formula  space group  system  functional  result
MnP-type PtGe  Pnma  (100) surface plane, film thickness 8.7 Å  PET-OMat-S (machine-learned potential)  surface energy per unit area 1.14 J m⁻²
CsCl-type RhIn  -  (110) surface plane, film thickness 9.0 Å  DFT-PBEsol  nearest-neighbor distance averaged over all atoms 2.712 angstrom; separation of the film's two opposite outermost atomic planes 7.101 angstrom; minimum nearest-neighbour distance 2.663 angstrom